DFT results

Task: estimate the EAM (force field) result for Mo1 Ta8 [I4/mmm].
Answer: lowest optical phonon at the zone centre (negative if imaginary) 66.69 cm⁻¹

Task: estimate the r2SCAN result for Li1 Pb2 Rb1 S3 [Cm] (remark: doubtful: it relaxed to a cell whose proportions differ from the given one's by over 8%).
Answer: lowest optical phonon at the zone centre (negative if imaginary) 40.89 cm⁻¹, mean electronic relative permittivity 5.673 and long-wavelength refractive index (mean over directions) 2.382

Q: What does HSE06 give for Cd6 Ni1 [R-3]?
A: The lowest optical phonon at the zone centre (negative if imaginary) is 62.82 cm⁻¹.

Task: estimate the PET-MAD-S 1.6 (machine-learned potential) result for Ag1 Au1 V6 [Pm-3].
Answer: lowest optical phonon at the zone centre (negative if imaginary) 80.47 cm⁻¹